First-principles data

HSE06+D3 predicts that Al2SbP (I-42d) has a calculated minimum direct band gap of 1.74 eV, a density of 3.64 g cm⁻³ and a formation energy ΔEcp relative to the most competing phases of 32 meV atom⁻¹. HSEsol gives AgIn₂AsS₂ (I-4m2) a calculated minimum direct band gap of 0.74 eV, a calculated fundamental gap including spin–orbit effects of 0.70 eV, a density of 5.25 g cm⁻³ and a formation energy ΔEcp relative to the most competing phases of 28 meV atom⁻¹. DFT (r2SCAN) gives EuAl₂S₄ (Fddd) a formation enthalpy of -1.67 eV/atom. DFT (r2SCAN) predicts that Sc₄HfN₅ (I4/mmm) has a density of 6.25 g cm⁻³, a formation energy ΔEcp relative to the most competing phases of 16 meV atom⁻¹, a cohesive energy per atom of 6.82 eV/atom and a density of states at the Fermi energy of 0.13 per eV per atom.